First-principles data

- GaF3(01-12) slab with one more GaF3 unit, ligand transfer F* + Si(CH3)4 → CH3* + SiF(CH3)3, which hands CH3 to the added Ga atom (originally bonded to 6 F), surface area of 2.01 nm² per cell: r2SCAN+rVV10 (remark: a surface atom is also pulled from its site; the product has a lower form) ΔZPE of reaction (separated reactants → separated products) -0.03 eV
- underdense amorphous InGaZnO4 of density 4.75 g/cm³, O atom (bonded to 1 Ga and 2 Zn; 3.96 Å from the defect) at an O vacancy with one H 4.1 Å away (charge +1; as H on metal; the missing O was bonded to 2 Ga and 1 Zn; the metals nearest to the vacant site are Zn at 2.0 Å, Ga at 2.5 Å, Ga at 3.3 Å, In at 3.6 Å and In at 3.7 Å): r²SCAN (remark: not checked against measurements; a learned potential made the glass; includes a lasting rearrangement of the glass; without the cell's charged background, about 0.2 eV higher per unit of positive charge; with the core hole its sign may differ) initial-state O 1s core-level binding energy shift relative to the O average in the defect-free film 0.08 eV, O 1s BE shift (initial state only, same atom, defective minus pristine) -0.14 eV